Formula	Case	Functional	Remark	Lowest harmonic normal-mode frequency within the band [1/cm]	Highest harmonic frequency in the band [1/cm]	Harmonic infrared absorption frequency for surface-normal polarisation [1/cm]	Infrared absorption wavenumber (harmonic approx., in-plane field) [1/cm]
α-cristobalite SiO2(101) slab bearing 4.9 single silanols (≡Si-OH) per square nanometer of surface	band of the bend of OH bonded to Si (mixed with the Si-O stretch of OH bonded to Si; motion of the slab's own bonds; the lower in wavenumber of 2 such; 2 modes per cell) at the reacting site after the step O-SiMe3* + MoO2Cl2 → O-MoO2Cl* + SiMe3Cl (earlier: SiMe3(NMe2) binds at O-H and loses NMe2 as HNMe2), 1.6 nm² cell	r2SCAN+rVV10	such values missed their lab check in r2SCAN+rVV10; the product may have lower forms; less sure, as it couples to atoms that were held	857	885	884	861